DFT results

Compound & Symmetry & Theory & Remark & Result \\
\hline
Ba2Nb5HO9 & P4/mmm & DFT-r2SCAN & - & theoretical VBM–CBM gap 0.00 eV \\
Mn3TiN4 & P4/mmm & DFT-r2SCAN & the magnetic order is undecided & magnetic moment per atom 0.00 μB/atom \\
CsTi6Ru8Os8Al8As2 & P4/mmm & DFT-r2SCAN & - & volume 15.7 Å^3/atom \\
MoTe$_{2}$O$_{7}$ & Pmn2$_{1}$, #31 & DFT-r2SCAN & - & high-frequency dielectric constant ε$_{∞}$ (r2SCAN) 4.48 \\
LaTmO2Te & I4mm & DFT-r2SCAN & - & shear modulus of elasticity 29 GPa; elastic modulus (E) 77 GPa \\
TiPt5Al & P4/mmm & DFT-r2SCAN & - & volume 15.6 Å^3/atom \\
BaLa$_{7}$As$_{6}$S$_{2}$ & Pmmm, #47 & r2SCAN+rVV10 & - & volume 29.2 Å^3/atom \\
YNi$_{4}$Ru & Cmmm, #65 & DFT-r2SCAN & - & shear modulus of elasticity 70 GPa; elastic modulus (E) 184 GPa \\
SrB$_{12}$O$_{19}$ & Pmn2$_{1}$, #31 & DFT-HSE06 & - & theoretical VBM–CBM gap 9.04 eV \\
Mg$_{3}$Al$_{2}$As$_{4}$ & P$\bar{3}$m1, #164 & r2SCAN+rVV10 & - & magnetic moment per atom 0.00 μB/atom \\
Sr2HfTiO6 & P21/c & DFT-r2SCAN & - & crystal density 6.46 g cm⁻³; signed distance to the hull of all other phases (positive above) 12 meV/atom; cohesive energy E$_{c}$ 6.71 eV atom⁻¹ \\
Ba$_{5}$Hf$_{2}$S$_{11}$ & P1, #1 & r2SCAN+rVV10 & - & magnetic moment per atom 0.00 μB/atom \\
La$_{2}$UO$_{6}$ & C2/m, #12 & DFT-r2SCAN & - & bulk elastic modulus 149 GPa \\
ThTe3 & P21/m & r2SCAN+rVV10 & - & magnetic moment per atom 0.00 μB/atom \\
NiCu$_{2}$Sn$_{3}$ & P6$_{3}$/mmc, #194 & DFT (LDA) & - & shear modulus of elasticity 50 GPa; elastic modulus (E) 130 GPa \\
Al2CS & I-42d & the RPA on formation and cohesion (on r2SCAN's orbitals) & - & RPA energy of formation ΔE$_{f}$ -0.82 eV atom⁻¹; cohesive energy E$_{coh}$ from ACFDT-RPA 4.89 eV atom⁻¹ \\